DFT results

formula, system, method, remark, result
bond-switch-generated a-SiO₂ of normal density, one NH3 molecule, transition-state theory on rev-vdW-DF2 on r2SCAN+rVV10 geometries, not checked against measurements; the glass is a bond-switching model; may hold only below about 10^1 Pa; uncertain by an order of magnitude or more; a real film may be far more permeable; in some cells a lower path may be missing, "log10 permeability in mol/(m s Pa) at 25 °C (dilute-gas limit, median of 5 cells) -24.7"
Si₃₂P₄O₇₄ supercell representing PSG with Si/P = 8, "one Ar atom, passing through a ring of 11 Si, 1 P and 12 O at one periodic cell's bottleneck, centred 2.11 Å from the nearest atom of the undisturbed structure, closest contact 2.59 Å between Ar of the gas and O of the glass", transition-state theory on r2SCAN+rVV10, not checked against measurements; the glass is a bond-switching model; uncertain by an order of magnitude or more; a real film may be far more permeable, common logarithm of that cell's permeation coefficient in mol/(m s Pa) for a dilute gas at 25 °C -31.3; common logarithm of that cell's permeation coefficient in mol/(m s Pa) for a dilute gas at 200 °C -24.9; common logarithm of that cell's permeation coefficient in mol/(m s Pa) for a dilute gas at 400 °C -21.7; common logarithm of that cell's permeation coefficient in mol/(m s Pa) for a dilute gas at 900 °C -18.4
hydrogenated amorphous carbon (a-C:H) with 36% H (modelled as C96H54), "one Kr atom, at one cell's bottleneck, centred 1.49 Å from the nearest atom of the undisturbed glass, closest contact Kr to H 1.94 Å", transition-state theory on r2SCAN+rVV10, not checked against measurements; the glass is a bond-switching model; uncertain by an order of magnitude or more; a real film may be far more permeable, common logarithm of that cell's permeation coefficient in mol/(m s Pa) for a dilute gas at 25 °C -86.9; common logarithm of that cell's permeation coefficient in mol/(m s Pa) for a dilute gas at 200 °C -60.2; common logarithm of that cell's permeation coefficient in mol/(m s Pa) for a dilute gas at 400 °C -46.7
amorphous SiBCN containing 8 atomic percent hydrogen (modeled as Si₂₈B₂₄N₅₄C₈H₁₀), "one CO2 molecule, bottleneck in one cell, ring of 7 Si + 4 B + 1 C + 10 N, center 2.17 Å from the closest atom of the pristine glass, closest contact d(O–H) = 2.05 Å", transition-state theory on r2SCAN+rVV10, "not checked against measurements; the glass is a bond-switching model; may hold only below about 10^3 Pa; for the intact gas, which may also react with the glass; uncertain by an order of magnitude or more; a real film may be far more permeable", common logarithm of that cell's permeation coefficient in mol/(m s Pa) for a dilute gas at 25 °C -30.3
porous low-k organosilicate glass (SiCOH) with two methyl groups per three Si atoms (simulated as Si₂₇C₁₈O₄₅H₅₄), "one HCl molecule, diffusion bottleneck in a single cell, its center 2.63 Å from the closest atom of the guest-free glass, closest contact d(H–O) = 2.56 Å", transition-state theory on r2SCAN+rVV10, not checked against measurements; the glass is a bond-switching model; may hold only below about 10^5 Pa; a lower path may be missing; uncertain by an order of magnitude or more; a real film may be far more permeable, common logarithm of that cell's permeation coefficient in mol/(m s Pa) for a dilute gas at 25 °C -10.6
organosilicate glass (SiCOH) with CH2 as a quarter of its bridges (modelled as Si32C16O48H32), "one H2 molecule, at one cell's bottleneck, in a ring of 7 Si and 7 O atoms, centred 2.48 Å from the nearest atom of the undisturbed glass, closest contact H to O 2.25 Å", transition-state theory on r2SCAN+rVV10, not checked against measurements; the glass is a bond-switching model; uncertain by an order of magnitude or more; a real film may be far more permeable, common logarithm of that cell's permeation coefficient in mol/(m s Pa) for a dilute gas at 25 °C -16.2; common logarithm of that cell's permeation coefficient in mol/(m s Pa) for a dilute gas at 200 °C -15.0; common logarithm of that cell's permeation coefficient in mol/(m s Pa) for a dilute gas at 400 °C -14.4
amorphous phase of Si₄O₅N₂, one NH3 molecule, transition-state theory on PBE0-D3(BJ) on r2SCAN+rVV10 geometries, "not checked against measurements; a learned potential made the glass; uncertain by an order of magnitude or more; a real film may be far more permeable; in some cells a lower path may be missing, or one of the path's saddles is unconfirmed, so the barrier may be too low", "log10 permeability in mol/(m s Pa) at 200 °C (dilute-gas limit, median of 5 cells) -27.2; log10 permeability in mol/(m s Pa) at 400 °C (dilute-gas limit, median of 5 cells) -23.8; log10 permeability in mol/(m s Pa) at 900 °C (dilute-gas limit, median of 5 cells) -20.2"
amorphous organosilicate dielectric (SiCOH) containing one -CH3 group per silicon atom (simulated as Si₂₂C₂₂O₃₃H₆₆), "one N2 molecule, diffusion bottleneck in a single cell, its center 1.54 Å from the closest atom of the guest-free glass, closest contact d(N–H) = 2.46 Å", transition-state theory on r2SCAN+rVV10, "not checked against measurements; the glass is a bond-switching model; the gas only turns or shifts at the saddle; the top is approximate, as no saddle converged; uncertain by an order of magnitude or more; a real film may be far more permeable", common logarithm of that cell's permeation coefficient in mol/(m s Pa) for a dilute gas at 25 °C -22.3; common logarithm of that cell's permeation coefficient in mol/(m s Pa) for a dilute gas at 200 °C -19.3; common logarithm of that cell's permeation coefficient in mol/(m s Pa) for a dilute gas at 400 °C -17.8